DFT results

| Formula | Symmetry | System | Theory | Remark | Mean Fermi velocity [10⁵ m/s] |
|---|---|---|---|---|---|
| titanium(III) nitride | P6_3/mmc | - | PBE | doubtful | 3.563 |
| Ag2 Cd1 Sn1 | F-43m | - | LDA | - | 9.815 |
| Al3 Cu1 | P4/mmm | - | PW91 | doubtful | 10.26 |
| Ca1 Tl3 | Pm-3m | - | LDA | doubtful | 8.316 |
| L10 NiCu | P4/mmm | - | WC | - | 2.919 |
| Bi1 Li1 | P4/mmm | pressurized to 2 GPa | r2SCAN | - | 14.75 |
| SnVGe2 | Pmm2 | on the lattice of SnSiGe2 | PBEsol | - | 2.144 |
| L12 Pt3Zn | - | - | PBE | doubtful | 4.083 |